Calculated properties

* tetragonal TiPd5Sb [P4/mmm, No. 123], Sb-site Pb, 1 in 4: r²SCAN substitution energy E_sub 0.40 eV
* triclinic Hf3Zr4CN6 [P1, No. 1], N-site B (site 1 of 6), 1 in 12: r²SCAN (remark: doubtful) substitution energy E_sub 1.93 eV
* hexagonal La3CuSiSe7 [P6_3, No. 173], Se-site As (site 2 of 3), 1 in 14: mBEEF (remark: doubtful: it includes the strain energy of another functional's geometry) substitution energy E_sub 2.36 eV
* Hf2Zr2S7Se [P3m1], P substituting for S (site 1 of 7), 1 in 28: r²SCAN+D3(BJ)-ATM substitution energy E_sub 2.96 eV
* trigonal Hf4TaSe10 [P-3m1, No. 164], Se-site As (site 1 of 5), 1 in 40: PET-MAD-S 1.6 (machine-learned potential) (remark: doubtful: it includes the strain energy of another functional's geometry) substitution energy E_sub 2.11 eV
* hexagonal Sc2AlN [P6_3/mmc, No. 194], Al-site In, 1 in 8: PET-OMat-S (machine-learned potential) substitution energy E_sub -0.28 eV
* Cs2MoBr6 [Fm-3m], Te substituting for Br, 1 in 24: GGA-PBEsol substitution energy E_sub 1.67 eV
* CaPd6Bi [P4/mmm], Sr substituting for Ca, 1 in 4: optB88-vdW (remark: doubtful: it includes the strain energy of another functional's geometry) substitution energy E_sub 0.71 eV
* cubic Ni3AuO [Pm-3m, No. 221], O-site Cl, 1 in 7: r²SCAN (remark: doubtful) substitution energy E_sub 2.88 eV
* rhombohedral BiRuF6 [R-3, No. 148], Ru-site Sn, 1 in 4: GGA-PBEsol substitution energy E_sub -2.97 eV
* cubic aluminum phosphide, Al-site Mo, 1 in 27: r²SCAN (remark: doubtful) substitution energy E_sub 3.05 eV
* VMo2S4 [P-1], Ta substituting for V, 1 in 4: GGA-PBEsol substitution energy E_sub 0.51 eV
* monoclinic Sn4Ge3Si5 [Pm, No. 6], Sn-site Bi (next to 2 Si and 2 Sn), 1 in 8: WC (remark: doubtful: it includes the strain energy of another functional's geometry) substitution energy E_sub 0.72 eV
* tetragonal FeCoNiGa [I-4m2, No. 119], Co-site Au, 1 in 8: AM05 (remark: doubtful: it includes the strain energy of another functional's geometry) substitution energy E_sub 1.01 eV
* L12 Pt3Sn [Pm-3m], Zn substituting for Pt, 1 in 24: N12 (remark: doubtful) substitution energy E_sub -0.04 eV
* low quartz (silica), Si-site Pb, 1 in 9: LDA (remark: doubtful: it includes the strain energy of another functional's geometry) substitution energy E_sub 7.35 eV
* Ga6AlP2As5 [Cm], Si substituting for P (next to 1 Al and 3 Ga), 1 in 6: GGA-PBEsol substitution energy E_sub 1.69 eV
* Sr2ZnTeO6 [C2/m], In substituting for Zn, 1 in 4: r²SCAN+rVV10 substitution energy E_sub 0.81 eV
* Cu2Al3 [P-3m1], Ir substituting for Cu, 1 in 12: HSE (remark: doubtful) substitution energy E_sub -3.04 eV
* cubic Sc4Rh7Ge6 [Im-3m, No. 229], Sc-site Hf, 1 in 8: rev-vdW-DF2 (remark: doubtful: it includes the strain energy of another functional's geometry) substitution energy E_sub 0.32 eV
* trigonal BaMg2SbBi [P3m1, No. 156], Sb-site Sn, 1 in 9: r²SCAN+SOC (remark: doubtful) substitution energy E_sub 1.51 eV
* orthorhombic In6P5As [Pmm2, No. 25], In-site Al (site 4 of 4), 1 in 12: r²SCAN+D3(BJ)-ATM (remark: doubtful: it includes the strain energy of another functional's geometry) substitution energy E_sub -0.60 eV
* Mo3S4 [R-3], V substituting for Mo, 1 in 12: r²SCAN+rVV10 (remark: doubtful: it includes the strain energy of another functional's geometry) substitution energy E_sub -0.72 eV
* La2RhIn8 [Cmmm], Pb substituting for In (site 1 of 3), 1 in 24: HSE substitution energy E_sub 0.03 eV
* L12 PtNi3 [Pm-3m], Rh substituting for Pt, 1 in 8: r²SCAN (remark: doubtful: it includes the strain energy of another functional's geometry) substitution energy E_sub 0.39 eV
* D022 tantalum trialuminide, Al-site Bi (site 1 of 2), 1 in 27: LDA (remark: doubtful: it includes the strain energy of another functional's geometry) substitution energy E_sub 3.30 eV
* Y2Ir3Ga [P63/mmc], Si substituting for Ga, 1 in 6: HSE substitution energy E_sub -0.83 eV
* Cu2HgSnS3Se [Cm], Cl substituting for Se, 1 in 4: r²SCAN substitution energy E_sub 0.18 eV
* chalcopyrite copper gallium telluride, Cu-site Fe, 1 in 8: SevenNet-0 (machine-learned potential) substitution energy E_sub 0.86 eV
* orthorhombic AgHgSI [P2_12_12_1, No. 19], I-site Br, 1 in 8: r²SCAN+rVV10 substitution energy E_sub -0.19 eV
* rhombohedral NaZr2AsTe2 [R-3m, No. 166], Zr-site Ta, 1 in 8: PET-OMAD-S (machine-learned potential) substitution energy E_sub 2.12 eV
* CdHg3Te4 [P-4m2], Au substituting for Hg (site 2 of 2), 1 in 12: mBEEF (remark: doubtful: it includes the strain energy of another functional's geometry) substitution energy E_sub 0.42 eV